ωB97X-D3(BJ) predicts that the reactant complex of the gas-phase ligand exchange RhF6 + Al(CH3)2Cl → RhClF5 + Al(CH3)2F (quartet) has a Rh-F distance (bond that the reaction breaks) of 2.00 Å, a Rh-F Mayer bond order (bond that the reaction breaks) of 0.42, a Al-Cl distance (bond that the reaction breaks) of 2.10 Å, a Al-Cl Mayer bond order (bond that the reaction breaks) of 1.18, a Rh-Cl distance (bond that the reaction forms) of 4.24 Å and a Rh-Cl Mayer bond order (bond that the reaction forms) of 0.00. ωB97X-D3(BJ) predicts that the product complex of the gas-phase ligand exchange RhF6 + SiH2Cl2 → RhClF5 + SiH2ClF (quartet) has a Rh-F distance (bond that the reaction breaks) of 3.66 Å, a Rh-F Mayer bond order (bond that the reaction breaks) of 0.00, a Si-Cl distance (bond that the reaction breaks) of 2.30 Å, a Si-Cl Mayer bond order (bond that the reaction breaks) of 0.64, a Rh-Cl distance (bond that the reaction forms) of 2.32 Å and a Rh-Cl Mayer bond order (bond that the reaction forms) of 0.74.